According to PET-OMat-S (machine-learned potential), Bi₂CrMnYb in P3m1 (remark: doubtful: it relaxed to a cell whose proportions differ from the given one's by over 8%) has a ΔE_f of 0.17 eV atom⁻¹. According to PBE, CdO₂Sn in P2₁/m (remark: doubtful: it includes the strain energy of another functional's geometry) has a ΔE_f of -1.09 eV atom⁻¹. According to PBE, C₆Si₅Ta in R3 has a ΔE_f of -0.04 eV atom⁻¹. According to PBE+D3(BJ), ordered TlGaSe₁.₅Te₀.₅ in P3m1 has a ΔE_f of -0.26 eV atom⁻¹. At the LDA level, O₈Ti₂WZr in Pmmm (remark: doubtful: it includes the strain energy of another functional's geometry) shows a ΔE_f of -3.14 eV atom⁻¹. According to PET-OMAD-S (machine-learned potential), SiSH2 in P4/mmm has a ΔE_f of 0.14 eV atom⁻¹. According to PET-OMat-S (machine-learned potential), CuGaSTe in Aem2 has a ΔE_f of -0.35 eV atom⁻¹. At the r2SCAN level, BCIn in P6₃/mmc shows a ΔE_f of 0.38 eV atom⁻¹. According to PET-MAD-S 1.6 (machine-learned potential), ordered Ge₀.₈₇₅Si₀.₁₂₅ in P3m1 has a ΔE_f of 0.01 eV atom⁻¹. At the PBE+rVV10L level, N₁₁Sc₃Si₆ in P4bm (remark: doubtful: it includes the strain energy of another functional's geometry) shows a ΔE_f of -1.28 eV atom⁻¹. At the LAK level, α-PbO2-type tin dioxide in Pbcn (remark: doubtful: it includes the strain energy of another functional's geometry) shows a ΔE_f of -2.02 eV atom⁻¹. Experiment gives SnO2 (P42/mnm) a formation enthalpy of -577.6 kJ/mol (298 K). At the PET-OMAD-S (machine-learned potential) level, N₆Ti₅Zr in C2/m shows a ΔE_f of -1.93 eV atom⁻¹. According to PBEsol, ordered AuIn₁.₂₅Ga₀.₇₅ in P-43m has a ΔE_f of -0.22 eV atom⁻¹. According to MACE-MPA-0 (machine-learned potential), HfZr2NbO8 in R-3m has a ΔE_f of -3.26 eV atom⁻¹. According to LDA, CoFeLi₂O₄ in P2/m (remark: doubtful: it includes the strain energy of another functional's geometry) has a ΔE_f of -1.79 eV atom⁻¹. At the PBE+D3(BJ) level, ordered InP₀.₅Sb₀.₅ in P-4m2 shows a ΔE_f of -0.08 eV atom⁻¹. At the optB88-vdW level, ordered HfNCl₀.₅Br₀.₅ in Pmm2 shows a ΔE_f of -2.15 eV atom⁻¹. At the LDA level, Ga2Al3As3Sb2 in R3m (remark: doubtful: it includes the strain energy of another functional's geometry) shows a ΔE_f of -0.29 eV atom⁻¹. According to r2SCAN, ScPb2TaO6 in Pmm2 (Pmm2 order with 67% unlike pairs) (remark: doubtful: it includes the strain energy of another functional's geometry) has a ΔE_f of -2.64 eV atom⁻¹. According to PBE+U, Ni₂O₄Zr in C2/c has a ΔE_f of -2.27 eV atom⁻¹. At the LDA level, GeSc₂Se₂Te₂ in R3m (remark: doubtful: it includes the strain energy of another functional's geometry) shows a ΔE_f of -1.05 eV atom⁻¹. According to PBE, ordered Hf₀.₅Zr₀.₅NbO₄ in P2/m has a ΔE_f of -2.85 eV atom⁻¹. According to PBE+D3(BJ), ordered Mg₀.₅Cd₀.₅SnO₃ in R3 has a ΔE_f of -1.71 eV atom⁻¹. According to PBE+D3, LuGa2AlO6 in R3 (R3 order with 54% unlike pairs) (remark: doubtful: it includes the strain energy of another functional's geometry) has a ΔE_f of -2.53 eV atom⁻¹.